Computed values

compound; system; method; remark; result
gaseous S(OH)(OiPr); name: hydroxo(isopropoxo)sulfur; binary-encounter-Bethe (BEB) theory on Hartree-Fock orbitals with an ωB97M-V threshold; this method missed its lab check; peak value of the total electron ionisation cross-section Q_ion 14.0 Å²
β-Si3N4(0001) with NH2 and NH coverages of 6.0 and 6.0 nm⁻²; one impact of a neutral 25 eV Ar atom, incident along the normal, on a line that passes 1.55 Å from H 0.1 Å above the top and 0.40 Å from H 0.8 Å below the top, slab at 0 K, depths below the host's highest atom, negative above it; r2SCAN molecular dynamics; one trajectory, not a mean; "projectile depth in the 1.2 fs snapshot -2.68 angstrom; projectile depth in the 7.1 fs snapshot -2.03 angstrom; projectile depth in the 13 fs snapshot -1.38 angstrom; projectile depth in the 19 fs snapshot -0.75 angstrom; projectile depth in the 26 fs snapshot -0.10 angstrom; projectile depth in the 28.7 fs snapshot 0.10 angstrom"
monoclinic gallium(III) oxide; Ga-site Ca neighboring Ga-site Hf, charge 0, on the Ga site with 6 O at 1.94 to 2.07 Å; r2SCAN; such values missed their lab check; "initial-state O 1s core-level binding energy shift relative to the pristine crystal for an atom 3.4 Å from the defect center 0.27 eV; initial-state O 1s core-level binding energy shift relative to the pristine crystal for an atom 3.5 Å from the defect center 0.09 eV; O 1s EB(defective) − EB(pristine), initial state only, single atom, 3rd highest value of 3 kinds of site at 3.6 Å from the defect centre -0.82 eV; initial-state O 1s core-level binding energy shift relative to the pristine crystal for an atom 3.6 Å from the defect center (2nd highest value among 3 inequivalent site types at that distance) -0.53 eV; initial-state ΔEB(O 1s), defective minus perfect crystal, for a single atom 3.6 Å from the defect centre (highest signed value of 3 site types there) 0.24 eV"
a single Co adatom at a B step (with a triangular microfacet) of Ti(0001); -; transition-state theory on PBEsol; "the same calculation in r2SCAN+rVV10 missed its lab check on barriers; the prefactor is assumed, and may be tenfold off; only a scale, as the barrier is under 3 kT"; per-path rate constant for hopping along the foot of the step at 400 °C 2.2e+11 s⁻¹